Formula & Space group & Case & Method & Remark & Result \\
\hline
Si & - & interstitial Pt (Pt$_{\mathrm{i}}$), spin magnetic moments of 1 and 0 μB in charge states +1 and 0, respectively & DD-r2SCAN & - & transition level above valence band (+1/0) 0.04 eV; transition level below conduction band (+1/0) 1.11 eV \\
amorphous In-Ga oxide (In:Ga = 1:5) & - & 60 Ga atoms, defect-free, quenched sample 8 & LAK on r2SCAN geometries & such values missed their lab check; a learned potential made the glass & mean size of the quadrupole coupling C_Q of ⁷¹Ga (over all) 16.6 MHz; mean size of the quadrupole coupling C_Q of ⁷¹Ga (over the 34 bonded to 4 O) 18.1 MHz; mean size of the quadrupole coupling C_Q of ⁷¹Ga (over the 23 bonded to 5 O) 14.7 MHz; mean size of the quadrupole coupling C_Q of ⁷¹Ga (over the 3 bonded to 6 O) 15.1 MHz \\
amorphous Ta$_{2}$O$_{5}$ surface at a coverage of 4.7 OH per nm² & - & N atom (in C6H19N3OTa; bonded to 2 C and Ta; one of 3 alike) of the adsorbed product of the step O-Ta(NMe2)4* + H2O → O-Ta(NMe2)3(OH)* + HNMe2 (earlier: Ta(NMe2)5 binds at O-H and loses NMe2 as HNMe2), θ = 0.79 nm⁻² & PBEsol ΔSCF on r2SCAN+rVV10 geometries & its lab check passed, but had no case like this; one small patch, and a learned potential made the glass; the surface is metastable, as it has a lower form; the product may have lower forms & core-level N 1s binding energy (from the vacuum level of the adsorbate-free surface, calibrated to one measured line) 403.01 eV \\
the reactant complex of the gas-phase protolysis Cu(P(CH3)3)(acac) + HCl → Cu(P(CH3)3)Cl + Hacac & - & singlet; Hacac: acetylacetone (enol), acac: acetylacetonate & ωB97X-D3(BJ) & - & entropy at 298 K and 1 bar relative to the separated reactants -152.4 J/(mol K); total Hirshfeld charge on the first reactant's atoms 0.30 e \\
bare (0001)-oriented cobalt surface & - & Br atom (bonded to Hf, and to 3 Co of the surface; one of 2 alike) of intact adsorbed HfBr4, θ = 1.19 nm⁻² & PBEsol ΔSCF on r2SCAN+rVV10 geometries & its lab check passed, but had no case like this & core-level Br 3d5/2 binding energy (from the Fermi level, calibrated to one measured line) 69.41 eV \\
gaseous RhH2Cl & - & name: chlorodihydridorhodium & binary-encounter-Bethe (BEB) theory on G0W0 levels//ωB97X-D3(BJ) & not checked against measurements; a species has a lower, rearranged form & peak total electron-impact ionization cross section 10.9 Å²; electron energy at the peak of the ionization cross section 72 eV \\
the reaction Ti(CH3)Cl3* + AlH2* → Ti(CH3)Cl2* + AlH2Cl* on Al-terminated Al3Ti(110) & - & - & rev-vdW-DF2 & this method puts whole depositions too far uphill & reaction energy (each species adsorbed separately) 0.10 eV \\
clean 2×2-reconstructed AlN(0001) with aluminum adatoms & - & reaction SiH2Cl2(g) → SiH2Cl* + Cl* (dissociative adsorption; SiH2Cl goes to the Al rest atom and Cl to the Al adatom) at an adatom and the nearest rest atom (bare Al and bare Al), cell area 1.00 nm² & rev-vdW-DF2//r2SCAN+rVV10 & not checked against measurements; other bonds change too; the product isn't quite the equation's & reaction energy (from the separated reactants to the product) -3.40 eV \\
oxidation of the Ge–Si bond in the SiGe cluster model GeH$_{2}$F-SiH$_{3}$ by H$_{2}$O$_{2}$ in aqueous solution & - & 1 M etchant, +3 explicit H2O, multi-step oxidation & LC-ωPBE-D3(BJ)/SMD//B3LYP-D4 & this method missed its lab check & Gibbs energy of the reactant complex relative to the separated reactants (25 °C) 23.8 kJ/mol; Gibbs energy of the intermediate relative to the separated reactants (with the bond whole, 25 °C) 83.3 kJ/mol; Gibbs energy of the second transition state relative to the separated reactants (Ge-O forms, Ge-Si breaks and O-O breaks, 25 °C) 123.5 kJ/mol; Gibbs energy of the product complex relative to the separated reactants (25 °C) -420.4 kJ/mol \\
wurtzite GaN & P63mc & Mn on Ga's site next to Zn on Ga's site, charge 0, spin 3/2, about Cs symmetry, nucleus: Ga with 4 N at 1.93 to 2.00 Å, 3.18 Å from the atom with the most spin & DFT-HSE06 & the isotropic part lacks core polarization & principal ⁶⁹Ga hyperfine value (smallest in size) 17.6 MHz; principal ⁶⁹Ga hyperfine value (middle in size) 17.9 MHz; principal ⁶⁹Ga hyperfine value (largest in size) 20.4 MHz \\
InGaZnO$_{4}$ & P2/m & W-Zn pair (W$_{\mathrm{In}}$–Zn$_{\mathrm{Ga}}$), ordered-cation cell, In site, coordination number 6 (O), d$_{avg}$ = 2.19 Å, M = 0 μB (q = +2), M = 1 μB (q = +1) & DD-r2SCAN & - & mass-weighted displacement ΔQ between the charge states (+2/+1) 7.24 amu^½ Å; largest displacement of an atom between the charge states (+2/+1) 0.51 Å \\
gas-phase abstraction Ir(Me-amd)(CO)$_{2}$ + OH → Ir(CH$_{3}$NC(CH$_{2}$)NCH$_{3}$)(CO)$_{2}$ + H$_{2}$O & - & Me-amd: N,N'-dimethylacetamidinate & ωB97M-V//ωB97X-D3(BJ) & - & Eckart tunneling factor at the highest transition state (100 °C) 1; Eckart tunneling factor at the highest transition state (200 °C) 1; Eckart tunneling factor at the highest transition state (300 °C) 1; Eckart tunneling factor at the highest transition state (400 °C) 1 \\
reaction Ti(CH3)2Cp2(g) + 1/2 Si2H6(g) → TiSi(s) + 16/7 CpH(g) + 3/2 H2(g) + 4/7 CH4(g) & - & - & ωB97M-V with measured sublimation enthalpies and rev-vdW-DF2's formation energy of the solid & this method missed its lab check & reaction enthalpy at 298 K -0.10 eV \\
OH-terminated amorphous SiO$_{2}$ (4.1 OH nm⁻²) & - & band of the Hf-O stretch of OH bonded to Hf (mixed with the motion of the slab's own bonds; the lower in wavenumber of 2 such; one mode per cell) at the reacting site after the step O-H* + O-Hf(OH)3* → (O)2Hf(OH)2* + H2O (earlier: HfCl4 binds at O-H and loses Cl as HCl, then H2O replaces the grafted group's Cl with OH, releasing HCl (three times)), 1.5 nm² surface cell & r2SCAN+rVV10 & not checked against measurements; one small patch, and a learned potential made the glass; the product may have lower forms; less sure, as it couples to atoms that were held & infrared intensity (per cell, field normal to the surface) 0.0 km/mol \\
Si-H scission by HF (aq., Si(SiH$_{3}$)$_{3}$-H cluster for Si) & - & no added explicit water, 1 mol L⁻¹ etchant, direct reaction path bypassing any adduct & DLPNO-CCSD(T)/CBS//B3LYP-D4 plus ωB97M-V/SMD solvation & this method missed its lab check & Gibbs energy barrier at 25 °C (largest rise from the reactants or any minimum reached first) 190.5 kJ/mol; log10 of the Eyring rate per bond in s⁻¹ (25 °C, 1 mol/L of etchant) -20.6 \\
NiCl$_{2}$* dissociation to NiCl* + Cl* on the (100) face of Ni-terminated δ-Ni$_{2}$Si, axes chosen so that b < a < c, carrying 5.7 I per nm² & - & supercell area of 1.05 nm² & harmonic transition-state theory on rev-vdW-DF2 & this method missed its lab check on clean surfaces' barriers; the barrier may be too low, as DFT didn't follow the whole path & log10 of the backward rate constant in s⁻¹ (300 °C, per site at unit coverages) 2.7; log10 of the reaction probability per collision from the gas (300 °C, if the layer doesn't block it) 0.0 \\
InAlP2 & P-4m2 & Pb on In's site & r2SCAN with HSE06 band edges & this method missed its lab check & highest stable charge 1 e; lowest stable charge -1 e \\
amorphous GaZnO_x (Ga/Zn = 1/1) & - & O atom (bonded to 1 Ga and 3 Zn at 1.86 to 2.08 Å), pristine, quenched model 6 & r2SCAN with semicore states & such values missed their lab check; a learned potential made the glass & quadrupole coupling C_Q of ¹⁷O -2.07 MHz \\
amorphous InZnO_x (In/Zn = 1/3) & - & Zn atom (bonded to 4 O; 3.70 Å from the defect) at an O vacancy holding one H (charge +1; as H on metal; the missing O was bonded to 1 In and 3 Zn; nearest metals Zn at 1.8 Å, In at 2.1 Å, Zn at 2.5 Å, Zn at 2.6 Å and Zn at 2.9 Å) & DFT-r2SCAN & not checked against measurements; a learned potential made the glass; without the cell's charged background, about 0.2 eV higher per unit of positive charge; with the core hole its sign may differ & initial-state Zn 1s binding-energy shift (relative to its element's mean in the defect-free film) 0.65 eV; initial-state Zn 1s binding-energy shift (relative to the same atom without the defect) 0.12 eV \\
Ir(111) + 0.25 ML O (fcc hollow, 2×2) + 11.8 F/nm² & - & removal of one surface atom as IrF6(g), 1.02 nm² supercell & r2SCAN+rVV10 & not checked against measurements; a rebuilt layer, which a real surface needn't reach; an upper bound; r2SCAN+rVV10's magnetism here may be an artefact & removal energy (at the easiest site found, with any ligands taken from the surface) 2.75 eV \\
oxidation of the Ge–Si bond in the SiGe cluster model Ge(OH)F$_{2}$-SiH$_{3}$ by H$_{2}$O$_{2}$ in aqueous solution & - & 3 additional explicit water molecules, 1 M etchant, stepwise oxidation, alternative to the lowest pathway found & PBE0-D3(BJ)/SMD//B3LYP-D4 & this method missed its lab check; rough, as a constrained structure stands in for a saddle; ωB97M-V's barriers for Ge and SiGe are far above those from measured etch rates & Gibbs energy barrier at 25 °C (largest rise from the reactants or any minimum reached first) 66.3 kJ/mol \\
solid Y(C12H22NO2)3 (C12H22NO2 has SMILES CCC(C=C([O-])C(C)(C)C)=NCCOC) & - & P21/c molecular solid, 4 f.u. in each primitive cell, hypothetical packing borrowed from the analogous erbium compound & rev-vdW-DF2 & - & density 1.228 g/cm³; lattice constant along the unique axis 9.786 Å \\
the reaction Cu(acac)2* + H* → Cu(acac)* + Hacac* on Al-terminated θ-CuAl2(001) precovered with 16.4 H per nm² & - & 1.83 nm² cell, Hacac: acetylacetone (enol), acac: acetylacetonate & harmonic transition-state theory on optB88-vdW//rev-vdW-DF2 & the same calculation in rev-vdW-DF2 missed its lab check on clean surfaces' barriers; the surface itself rearranges; the layer rearranges into a higher form than its reference, and a lower one may exist; may include a further rebuilding of the surface; only an estimate, as no saddle converged; may be too fast, as any rise to the separated fragments isn't counted; further bonds break past the saddle & log10 of the forward rate constant in s⁻¹ (200 °C, per site at unit coverages) -7.5; log10 of the forward rate constant in s⁻¹ (300 °C, per site at unit coverages) -3.8; log10 of the forward rate constant in s⁻¹ (400 °C, per site at unit coverages) -1.2 \\
Pd diffusion along the (11-22)[1-100] symmetric tilt grain boundary in hcp Ru & - & - & RPBE & the same calculation in r2SCAN missed its lab check & segregation energy from its most stable site in bulk Ru (negative if bound) -0.24 eV \\